At the r²SCAN level, a neutral Al vacancy in Heusler ScPd2Al (Fm-3m) (Al-rich) (remark: ends as Pd on Al's site beside a vacancy of Pd) shows a formation energy of 1.7 eV.

At the r²SCAN level, a neutral Si vacancy in Cu2CdSiS4 (Pmn21) (Si-rich) (remark: ends as Cu on Si's site beside a vacancy of Cu) shows a formation energy of 3.4 eV.

According to r²SCAN, the neutral In vacancy (VIn) in Cu2In2O5 (Pna21) (Wyckoff position 4a at (0.21, 0.29, 0.39), In-rich limit) (remark: ends as Cu on In's site, 4.7 Å from a vacancy of Cu) has a formation energy of 6.0 eV.

According to r²SCAN, a neutral Y vacancy in YScO3 (P63cm) (site 4b at 1/3 2/3 0.04, Y-rich) (remark: ends as another defect, in which one Sc atom has moved into the empty site) has a formation energy of 13.3 eV.

According to r2SCAN+rVV10, a neutral In vacancy in InGeS3 (P-31m) (In-rich) (remark: ends as another defect, in which one Ge atom has moved into the empty site) has a formation energy of 3.7 eV.

According to r²SCAN, the neutral Sn vacancy (VSn) in Rh2Sn (Pnma) (Sn-rich) (remark: ends as Rh on Sn's site, 5.0 Å from a vacancy of Rh) has a formation energy of 2.8 eV.

At the r²SCAN level, the neutral W vacancy (VW) in WRu7 (P-6m2) (W-rich) (remark: ends as Ru on W's site beside a vacancy of Ru) shows a formation energy of 3.1 eV.

According to r²SCAN, the neutral Ge vacancy (VGe) in YZnGe (P63/mmc) (Ge-rich) (remark: ends as Zn on Ge's site, 4.5 Å from a vacancy of Zn) has a formation energy of 2.1 eV.

At the r2SCAN+rVV10 level, the neutral Hg vacancy (VHg) in Ag2HgSiSe4 (I-42m) (Hg-rich) (remark: ends as Ag on Hg's site beside a vacancy of Ag) shows a formation energy of 0.8 eV.

At the r²SCAN level, the neutral Au vacancy (VAu) in SrAuSi3 (I4mm) (Au-rich) (remark: ends as Si on Au's site beside a vacancy of Si) shows a formation energy of 1.6 eV.

At the r²SCAN level, a neutral O vacancy in Cu2CdO4 (I41/a) (O-rich) shows a formation energy of 1.9 eV.

According to r²SCAN, the neutral Sn vacancy (VSn) in DyCuSn (P63mc) (Sn-rich) (remark: ends as Cu on Sn's site beside a vacancy of Cu) has a formation energy of 2.8 eV.